Simulation summary

monoclinic WPO<sub>4</sub>F (C2/c, No. 15), at 600 K; r2SCAN+U; phonon frequency below which 50% of the heat is carried 61 cm⁻¹; phonon frequency below which 90% of the heat is carried 306 cm⁻¹
Na3Fe(PO4)2 (C2/c); r2SCAN+U; square root of the per-axis mean-square displacement (MSD) of Na at 0 K 0.070 Å; square root of the per-axis mean-square displacement (MSD) of Fe at 0 K 0.040 Å; square root of the per-axis mean-square displacement (MSD) of P at 0 K 0.040 Å; square root of the per-axis mean-square displacement (MSD) of O at 0 K 0.060 Å
triclinic Tl<sub>2</sub>Co(H<sub>2</sub>P<sub>2</sub>O<sub>7</sub>)<sub>2</sub>·2H<sub>2</sub>O (P-1, No. 2); r2SCAN+U; ΔH<sub>f</sub> -1.77 eV per atom
Ba2HfO4 (I4/mmm), electrons; r2SCAN + spin-orbit coupling; peak thermoelectric power factor per relaxation time at 300 K 7.0 ×10¹⁰ W/(m K² s); peak thermoelectric power factor per relaxation time at 600 K 26 ×10¹⁰ W/(m K² s); peak thermoelectric power factor per relaxation time at 900 K 48 ×10¹⁰ W/(m K² s)